## P₂Se₆TbTl (P2₁, monoclinic), temp. 600 K
r2SCAN+rVV10 results
lattice thermal conductivity (κl) along [100]: 0.44 W/m·K
lattice thermal conductivity along the b axis: 0.49 W/m·K
lattice thermal conductivity along [001]: 0.30 W/m·K

## Br₄CrLi (P2/m, monoclinic), temp. 300 K
r2SCAN+U+rVV10 results
lattice thermal conductivity (kL): 2.8 W/m·K
kL (no isotope scattering): 2.8 W/m·K
κ_lat (grain size 100 nm): 2.2 W/m·K
phonon thermal diffusivity: 1.7 mm²/s
CV/V: 1.60 MJ/(m³ K)
anharmonic phonon linewidth as a percentage of phonon frequency (weighted by heat capacity): 4.5

## O₆PtSr₃ (R3̄, rhombohedral), temp. 300 K
r2SCAN results
lattice thermal conductivity (kL): 5.1 W/m·K
kL (no isotope scattering): 5.1 W/m·K
κ_lat (grain size 100 nm): 3.0 W/m·K
phonon thermal diffusivity: 2.4 mm²/s
CV/V: 2.15 MJ/(m³ K)
anharmonic phonon linewidth as a percentage of phonon frequency (weighted by heat capacity): 2.0

## K₂Se₄SiZn (Fddd, orthorhombic), temp. 300 K
r2SCAN+rVV10 results
lattice thermal conductivity (kL): 0.62 W/m·K
kL (no isotope scattering): 0.64 W/m·K
κ_lat (grain size 100 nm): 0.55 W/m·K
phonon thermal diffusivity: 0.45 mm²/s
CV/V: 1.38 MJ/(m³ K)
anharmonic phonon linewidth as a percentage of phonon frequency (weighted by heat capacity): 5.8

## SSe₂Sr₃ (P3̄m1, trigonal), temp. 300 K
r2SCAN+rVV10 results
lattice thermal conductivity (kL): 8.6 W/m·K
kL (no isotope scattering): 8.8 W/m·K
κ_lat (grain size 100 nm): 5.7 W/m·K
phonon thermal diffusivity: 6.3 mm²/s
CV/V: 1.36 MJ/(m³ K)
anharmonic phonon linewidth as a percentage of phonon frequency (weighted by heat capacity): 0.83

## huntite-type thulium aluminum borate, temp. 300 K
r2SCAN results
lattice thermal conductivity (kL): 9.3 W/m·K
kL (no isotope scattering): 9.4 W/m·K
κ_lat (grain size 100 nm): 7.2 W/m·K
phonon thermal diffusivity: 3.4 mm²/s
CV/V: 2.71 MJ/(m³ K)
anharmonic phonon linewidth as a percentage of phonon frequency (weighted by heat capacity): 1.1

## V2MoSiO6 (P1), at 600 K
r2SCAN+U results
lattice thermal conductivity (κl) along [100]: 5.5 W/m·K
lattice thermal conductivity along the b axis: 5.6 W/m·K
lattice thermal conductivity along [001]: 6.5 W/m·K

## Li₄N₆Si₂Sr₃ (C2/m, monoclinic), temp. 600 K
r2SCAN results
lattice thermal conductivity (κl) along [100]: 1.8 W/m·K
lattice thermal conductivity along the b axis: 1.7 W/m·K
lattice thermal conductivity along [001]: 2.0 W/m·K

## ThAg2P2 (P-3m1), at 600 K
r2SCAN results
lattice thermal conductivity (kL): 1.2 W/m·K
kL (no isotope scattering): 1.2 W/m·K
κ_lat (grain size 100 nm): 1.0 W/m·K
phonon thermal diffusivity: 0.63 mm²/s
CV/V: 1.94 MJ/(m³ K)
anharmonic phonon linewidth as a percentage of phonon frequency (weighted by heat capacity): 5.9

## S₂SeZr (P2₁/m, monoclinic), temp. 600 K
r2SCAN+rVV10 results
lattice thermal conductivity (κl) along [100]: 4.4 W/m·K
lattice thermal conductivity along the b axis: 10 W/m·K
lattice thermal conductivity along [001]: 0.87 W/m·K

## SmAlO3 (Pnma), at 600 K
r2SCAN results
lattice thermal conductivity (κl) along [100]: 4.6 W/m·K
lattice thermal conductivity along the b axis: 4.2 W/m·K
lattice thermal conductivity along [001]: 5.0 W/m·K

## sodium stannate (C2/c, monoclinic), temp. 600 K
r2SCAN results
lattice thermal conductivity (kL): 2.8 W/m·K
kL (no isotope scattering): 2.8 W/m·K
κ_lat (grain size 100 nm): 2.4 W/m·K
phonon thermal diffusivity: 0.86 mm²/s
CV/V: 3.26 MJ/(m³ K)
anharmonic phonon linewidth as a percentage of phonon frequency (weighted by heat capacity): 4.3

## AgF₃Ni (Pnma, orthorhombic), temp. 300 K
r2SCAN+U results
lattice thermal conductivity (κl) along [100]: 1.7 W/m·K
lattice thermal conductivity along the b axis: 1.6 W/m·K
lattice thermal conductivity along [001]: 1.6 W/m·K

## magnesium thioaluminate (R3̄m, rhombohedral), temp. 600 K
r2SCAN+rVV10 results
lattice thermal conductivity (κl) along [100]: 11 W/m·K
lattice thermal conductivity along the b axis: 11 W/m·K
lattice thermal conductivity along [001]: 2.0 W/m·K

## MnS₈V₃ (P6₃mc, hexagonal), temp. 300 K
r2SCAN results
lattice thermal conductivity (kL): 4.0 W/m·K
kL (no isotope scattering): 4.0 W/m·K
κ_lat (grain size 100 nm): 2.4 W/m·K
phonon thermal diffusivity: 2.0 mm²/s
CV/V: 2.03 MJ/(m³ K)
anharmonic phonon linewidth as a percentage of phonon frequency (weighted by heat capacity): 2.1

## MgNd₂O₆Sn (P2₁/c, monoclinic), temp. 600 K
r2SCAN results
lattice thermal conductivity (κl) along [100]: 2.8 W/m·K
lattice thermal conductivity along the b axis: 2.4 W/m·K
lattice thermal conductivity along [001]: 2.7 W/m·K